Computed values

| Crystal | Case | Functional | Remark | C_Q(¹⁷O) [MHz] | Asymmetry ηQ of the quadrupole coupling tensor |
|---|---|---|---|---|---|
| amorphous InGaZnO4 generated with a cooling rate of 270 K/ps | O atom (of a hydroxyl; neighbours Ga at 1.97 Å (which has 5 O), In at 2.22 Å (6 O), In at 2.48 Å (6 O); H at 0.978 Å; 0.98 Å from the defect) at an O vacancy holding two H (charge +2; as one H on metal and a hydroxyl; the missing O was bonded to 2 In and 2 Zn; nearest metals Zn at 1.7 Å, Zn at 1.9 Å, In at 2.9 Å, In at 3.4 Å and Ga at 3.5 Å) | r2SCAN meta-GGA | such values missed their lab check; a learned potential made the glass; includes a lasting rearrangement of the glass | -5.62 | 0.32 |